First-principles data

With GGA-PBE, we obtain for Cu_Hg in ordered Cd₀.₅Hg₀.₂₅Zn₀.₂₅Se (P1, triclinic) (1/4 substitution) a substitution energy of 0.68 eV.
With GGA-PBEsol, we obtain for a neutral Ge interstitial in Ge3Si (R-3m) (32-atom cell, Si-rich) a formation energy of 2.85 eV.
Calculations on O substituting for N in Ti2CN (R-3m) (1 in 7) with SevenNet-l3i5 (machine-learned potential) yield a substitution energy of -1.56 eV.
Calculations on the (010) surface plane of intermetallic BaLaBi (Imm2, orthorhombic) (10.4 Å thin film) with GGA-PBE yield a mean distance to the nearest neighbour of 3.453 Å, a distance between the film's outermost nuclei of 9.666 Å and a shortest distance between two atoms of 3.280 Å.